DFT results

Crystal	System	Theory	min. d(Si–Pt), adsorbate Si to surface Pt [angstrom]	min. d(N–Pt), adsorbate N to surface Pt [angstrom]	min. d(H–Pt), adsorbate H to surface Pt [angstrom]
trisilylamine adsorbed on bare Pt(111)	coverage 0.94 per nm², reacted: split into Si3NH3 (on Pt) and 6 × H (on Pt), 6 Si-H bonds opened	r²SCAN+rVV10	2.30	2.37	1.72